First-principles data

GGA-PBEsol gives SrNiTeO6 (space group P312, #149) an electron effective mass m* of 2.04 mₑ. rMS-RPBEl gives the Sb_In defect (6-fold site) in In3Se4 (space group R-3m, #166) (sublattice concentration 1/12) (remark: doubtful: it includes the strain energy of another functional's geometry) a substitution energy E_sub of 0.95 eV. PET-MAD-S 1.6+D3(BJ) (machine-learned potential) predicts that a sheet of WSTe (space group R3m) (4 layers) has a cleavage energy of 0.36 J/m2. GGA-PBEsol predicts that the Al_i⁰ defect in BaAgAlH6 (space group F-43m, #216) (calculated in a cell of 36 atoms) has a density of states N(E) averaged over approximately EF ± 0.4 eV of 0.070 states/eV per atom. HSE06 gives the Mg2Rh (10-10) surface (space group P-62m, #189) (6.5 Å thick) a density of states N(E) averaged over approximately EF ± 0.2 eV of 0.301 states/eV per atom. HSE06 gives the Bi_Sb defect in Hf10VSnSb4 (space group C2, #5) (sublattice concentration 1/8) a density of states N(E) averaged over approximately EF ± 0.4 eV of 0.580 states/eV per atom. r²SCAN predicts that Mn3FeCoGe3 (space group P6322, #182) has a net spin moment of 1.60 Bohr magnetons per atom. HSE06 gives the S_O defect in tetragonal scheelite BiVO4 (space group I41/a, #88) (3.12% S-doped) a calculated largest energy gap near the Fermi level of 2.812 eV and a calculated ε(lowest unoccupied) − ε(highest occupied) of 2.812 eV. r²SCAN predicts that the Cu_Zn defect in CdZn2S2Te (space group Imm2, #44) (25% Cu-doped) has a lattice constant a of 3.870 angstrom, a lattice parameter b of 12.37 angstrom, a c of 5.861 angstrom, a mean dopant-site bond length (CN = 4) of 2.370 angstrom and a change in average atomic volume of -2.778 %. vdW-DF predicts that the V_Mg⁰ defect in Ba3Mg2In7 (space group C2/m, #12) (calculated in a cell of 36 atoms) has a density of states N(E) averaged over approximately EF ± 0.4 eV of 0.480 states/eV per atom. r²SCAN gives Hf substituting for Zr in ZrTa3Nb4 (space group P4/mmm) (1 in 4) a lattice constant a of 4.706 angstrom, a c of 6.696 angstrom, a mean dopant-site bond length (CN = 8) of 2.924 angstrom and a change in average atomic volume of -0.081 %. BEEF-vdW gives the (110) surface of Ti3Ru (space group Fm-3m) (6.6 Å film) a surface energy σ of 1.98 J/m2. r²SCAN predicts that Sr4Ag3AuBi4 (space group P-43m, #215) has a heat of formation of -0.69 eV atom⁻¹. HISS predicts that the SrPd2In (10-10) surface (space group P63/mmc, #194) (7.9 Å thick) (remark: doubtful) has a density of states N(E) averaged over approximately EF ± 0.2 eV of 0.421 states/eV per atom. HSE06 gives AgCu2PS4 (space group Pmn21, #31) (remark: doubtful: differences from other cells or methods may come from unequal k-meshes, smearings or other settings) a calculated largest energy gap near the Fermi level of 2.492 eV. GGA-PBEsol predicts that the (001) surface of HfTiN2 (space group I41/amd) (6.5 Å film) has a density of states N(E) averaged over approximately EF ± 0.2 eV of 0.432 states/eV per atom. GGA-PBEsol predicts that the (100) surface of SrYGa4 (space group I-4m2) (4.2 Å film) has a surface energy σ of 1.05 J/m2. HSE06 predicts that the WRu2 (0 0 1) surface (space group I41/amd, #141) (5.9 Å thick) has a density of states N(E) averaged over approximately EF ± 0.2 eV of 0.869 states/eV per atom. GGA-PBEsol predicts that the Mo_Se⁰ defect (site 3 of 4) in a sheet of WMo3Se4Te4 (calculated in a cell of 72 atoms) (remark: doubtful) has an ionization potential of 4.46 eV. PBEsol+DMFT predicts that Nb2SnTe6 (space group C2/m, #12) has a largest paramagnetic-state d-shell local moment at long times of 0.163 Bohr magnetons, a maximum short-time (τ = 0) d-shell moment of 1.756 Bohr magnetons and a m*/m_band of 1.100. GGA-PBEsol gives the V_Si⁰ defect in MoSi (space group P4/nmm, #129) (in the molybdenum-rich limit, using a cell of 32 atoms) a formation energy E_f of 2.33 eV. HISS predicts that a neutral Pt-on-Sn antisite in RhPtPdSn (space group Pmmm) (32-atom cell) has a density of states N(E) averaged over approximately EF ± 0.4 eV of 0.667 states/eV per atom. r²SCAN+D3(BJ) predicts that the La_Hf defect (site 1 of 2) in Hf4TaSe10 (space group P-1, #2) (sublattice concentration 1/8) has a lattice constant a of 3.769 angstrom, a lattice parameter b of 8.991 angstrom, a c of 11.81 angstrom, a mean dopant-site bond length (CN = 6) of 2.913 angstrom and a change in average atomic volume of 4.345 %. HSE06 predicts that the Se_Cd defect in rock-salt CdS (space group Fm-3m, #225) (sublattice concentration 1/27) (remark: doubtful: it includes the strain energy of another functional's geometry) has a substitution energy E_sub of 2.53 eV.